Calculated properties

rev-vdW-DF2 gives Sb substituting for one Al atom at a depth of 4.9 Å in Al/Sc-terminated Al3Sc(111) a height h of Sb above the top atoms of the bare surface of -4.89 Å, a distance of Sb from the ideal lattice position of 0.03 Å, a closest antimony–scandium contact distance of 2.88 Å, a closest antimony–aluminum contact distance of 2.98 Å, a q_Bader(Sb) of -1.34 e and a max. host atom displacement of 0.17 Å.
r²SCAN ΔSCF on r²SCAN+rVV10 geometries gives an N atom (bonded to 3 Si of the surface) of reacted NF3 (split into N (on Si) and 3 × F (on Si)) on unpassivated silicon (100) in the p(2×2) tilted-dimer structure (areal coverage of 0.85 per square nanometer) (remark: not checked against measurements; other products may be lower) a N 1s chemical shift referenced to the nitrogen atom bonded to 3 F in the free NF3 molecule of -11.81 eV, an initial-state N 1s chemical shift referenced to N bonded to 3 F atoms in the free NF3 molecule of -7.58 eV and a screening term in ΔEB(N 1s) relative to N bound to 3 F in NF3(g) of -4.23 eV.
DD-PBE0 on HSE06 geometries predicts that a vacancy of Mg next to interstitial H in MgO (space group Fm-3m) (charge 0, spin 1/2, about C4v symmetry, nucleus: Mg with 6 O at 2.01 to 2.23 Å, 2.23 Å from the atom with the most spin) (remark: HSE06, which gave the structure, may spread the hole too far) has a CQ(²⁵Mg) of 7.18 MHz and a spin-up minus spin-down electron count in the atom's Voronoi cell of 0.010 electrons.
optB88-vdW//r²SCAN+rVV10 gives SiH2I2 adsorbed on a full inhibitor layer of (dimethylamino)trimethylsilane (bound by SiMe3(NMe2) + H* → SiC3H9* + C2H7N; 0.7 per nm²) on methylated amorphous SiO2 as a model for SiOCH, with 2.8 Si–CH3 nm⁻² and 1.4 OH nm⁻² (lateral cell area: 1.45 nm²) (remark: not checked against measurements; one patch of a glass that a learned potential made; the slab may have a lower form) a molecular ΔE_ads (negative for binding) of -0.72 eV.
HSE06 on r²SCAN+rVV10 geometries predicts that 2H-MoSe2 (space group P63/mmc) doped with 2.0×10²¹ cm⁻³ tantalum occupying 12.5% of the molybdenum sites (layered crystal in bulk form, neutral dopant superlattice, r2SCAN+rVV10 cell parameters of the undoped host, SOC excluded) (remark: not checked against measurements) has a no. of itinerant holes per dopant atom of 1 and a computed undoped band-gap energy Eg0 of 1.388 eV.
HSE06 on r²SCAN geometries gives an In atom (neighbours O at 2.06, 2.09, 2.17 and 2.20 Å; H at 1.94 and 1.97 Å; nearest metal Zn at 3.02 Å; 1.92 Å from the defect) at an O vacancy holding two H (charge 0; as two H on metals; the missing O was bonded to 4 In; nearest metals In at 1.9 Å, In at 2.2 Å, In at 2.4 Å, In at 2.4 Å and Ga at 3.4 Å) in amorphous In-Ga-Zn-O (In:Ga:Zn = 3:1:2) (remark: such values missed their lab check, which had only other elements; a learned potential made the glass) a quadrupole coupling constant C_Q of ¹¹⁵In of 111 MHz and an asymmetry parameter η of the electric field gradient tensor of 0.72.
rev-vdW-DF2//r²SCAN+rVV10 predicts that CH4 adsorbed on bare bixbyite In2O3(111) (coverage 0.56 per nm², intact) has an adsorption energy (negative if bound) of -0.22 eV.
transition-state theory on HSE06-D3(BJ)//r²SCAN+rVV10 predicts that the reaction Mg(C5H5)2(g) + H* → MgC5H5* + C5H6(g) (exchange with a surface group; the molecule's C atom bonds to the surface group's H atom, and the rest of the molecule stays on the surface) at a surface N adatom on H-covered In0.25Ga0.75N(0001)-2×2 with N adatoms (1.11 nm² cell) (remark: not checked against measurements; one random arrangement of the alloy; the products lie above the transition state) has a log10 of the rate coefficient in s⁻¹ for crossing the barrier out of the adsorbed state at 700 °C of 3.1, a log10 of the rate coefficient in s⁻¹ for crossing the barrier out of the adsorbed state at 900 °C of 4.8 and a log10 of the rate coefficient in s⁻¹ for crossing the barrier out of the adsorbed state at 1100 °C of 6.0.
r²SCAN on r²SCAN+rVV10 geometries gives a free-standing (011) film of 8 cation layers cut from polar orthorhombic (Pca21) Hf0.5Zr0.5O2 (polar axis c, Hf and Zr in alternate planes, with 4 H2O taken up on each face per 37 Å² cell) (remark: the same calculation in r2SCAN+rVV10 missed its lab check; includes the effect of the field from its faces' net charge; rough, as the bare film leaves this phase) a binding energy per adsorbed H2O relative to the pristine film (negative for favorable binding) of -1.011 eV.
rev-vdW-DF2 predicts that solid Hf(C4H9Se)2(C5H5)2 (C4H9Se has SMILES CC(C)(C)[Se-]) (molecular crystal, space group P41212, 4 formula units per primitive cell, hypothetical packing copied from the Zr analogue) (remark: this method missed its lab check on differences between like compounds; probably too high, as the crystal has no thermal expansion or disorder) has a ΔS_sub(298 K, 1 bar) of 238 J/(mol K).
ωB97M-V//ωB97X-D3(BJ) predicts that gaseous CoOF (name: fluorooxocobalt) (remark: not checked against measurements) has an EA_v of 2.74 eV, an adiabatic electron affinity (AEA) of 2.78 eV and a vertical detachment energy of the anion of 2.86 eV.
PBEsol on HSE06 geometries predicts that the model's only O atom bonded to one Al and one Ga in the amorphous Al2O3 in a stack of Al2O3/GaN(0001) interface (remark: atoms' shifts narrowly missed their lab check; one small model of the interface; the glass has partly ordered) has an O 1s ΔBE (initial state) vs. the a-Al2O3 interior average of -0.53 eV.
LAK on r²SCAN geometries gives a Zn atom (bonded to 4 O; 3.88 Å from the defect) at interstitial H (charge -1; as a hydroxyl; nearest metals Zn at 2.3 Å, Ga at 2.3 Å, In at 2.6 Å, Ga at 2.7 Å and Ga at 3.2 Å) in InGaZnO4 in the amorphous state (remark: such values missed their lab check; a learned potential made the glass; it may ionize in a larger cell; metals trap two of the electrons, and in HSE06 such forms are almost never as stable as charge +1; includes a lasting rearrangement of the glass) a nuclear quadrupole coupling constant C_Q of ⁶⁷Zn of 44.7 MHz.
r²SCAN + Landauer transport gives the Ti-terminated rock-salt TiN(111) / bcc W(110) junction (layers bottom-up, 9:10 surface cells, max. strain 0.9%, close-packed directions parallel) (remark: this method missed its lab check on sharp joins of pure metals; an idealized interface) a RA of 1.77 fΩ m², a mode-averaged reflection probability of electrons injected from the bottom TiN electrode of 72.6 %, a mean probability of electron backscattering into the upper W for incidence from that side of 55.6 % and an area-normalised Landauer conductance, G/A of 0.3624 ×10¹⁵ S/m².
rev-vdW-DF2//r²SCAN+rVV10 gives the reaction Si2H6(g) → SiH3* + SiH3* (dissociative adsorption) at the two atoms of one dimer (bare Ge and bare Ge) on Si(001)-(2×1):H surface, apart from the reacting sites (2.36 nm² slab cell) (remark: not checked against measurements) a reactant adsorption energy (negative if bound) of -0.39 eV and a reaction energy from separated reactants to product of -1.96 eV.
rev-vdW-DF2//r²SCAN+rVV10 gives the reaction Hf(OtBu)4 → Hf(OtBu)3* + OtBu* (Hf(OtBu)4 = tetrakis(tert-butoxo)hafnium) at a full inhibitor layer of trimethoxy(propyl)silane (bound by Si(nPr)(OMe)3 → SiC6H15O3* + ½ H2; 1.9 per nm²) on bare Ru(0001) surface (lateral cell area: 1.57 nm²) (remark: not checked against measurements; from a constrained structure, not a true saddle; the inhibitors move aside, over an unknown barrier) a ΔE‡ relative to the separated reactants of 3.23 eV, a reaction barrier from the adsorbed state of 4.06 eV and a transition-state energy difference between the inhibited and uninhibited surfaces (inhibited − uninhibited, each at its best site) of 4.89 eV.